Computed values

At the G0W0 from r2SCAN level, Cu₃SbSe₃ (Pnma, orthorhombic) (geometry optimized with r2SCAN) shows a calculated least direct gap of 1.43 eV. According to revTPSS, marcasite-type OsSb₂ has a calculated least direct gap of 0.82 eV.